cubic RbFe4Sb12 (Im-3); r2SCAN; bulk modulus 64 GPa
hexagonal Fe3PdSb4 (P6_3/mmc); PBEsol; bulk modulus 126 GPa
güggenite (Cu2MgO3); r2SCAN+U; bulk modulus 112 GPa
sillimanite (Al2SiO5); r2SCAN; bulk modulus 174 GPa [expt.: bulk modulus 164 GPa (sillimanite, 298 K)]
orthorhombic Na2RuO4 (Fddd); r2SCAN; bulk modulus 39 GPa
orthorhombic VCo3Be2 (Cmcm); r2SCAN; bulk modulus 230 GPa
WTeSe (Cm); r2SCAN+rVV10; bulk modulus 44 GPa
hexagonal LuCuO3 (P6_122); r2SCAN+U; bulk modulus 169 GPa
Cu5AuSnGe (Pmm2); r2SCAN; bulk modulus 127 GPa
RbFeSe2 (C2/c); r2SCAN; bulk modulus 25 GPa
cubic TaVFe4 (F-43m); r2SCAN; bulk modulus 154 GPa
orthorhombic NiCrRhO4 (Imma); r2SCAN+U; bulk modulus 187 GPa